Calculated properties

amorphous InGaZnO$_{4}$ quenched at 3 K/ps, O atom (neighbours Ga at 1.84 Å (which has 4 O), Zn at 1.99 Å (4 O), Zn at 2.05 Å (4 O), Zn at 2.10 Å (4 O)), defect-free, quenched sample 3, 1 eV broadening, energy scale calibrated to ZnO's measured peak | r2SCAN with half a core hole (remark: such values missed their lab check; a learned potential made the glass) | onset of the O K-edge absorption (where the cross-section reaches 0.25 Mb): 532.81 eV | centroid of the O K-edge absorption (over 528 to 548 eV): 538.95 eV | peak energy of the O K-edge absorption (1st of 3 peaks): 535.2 eV | peak energy of the O K-edge absorption (2nd of 3 peaks): 537.2 eV | peak energy of the O K-edge absorption (3rd of 3 peaks): 542.3 eV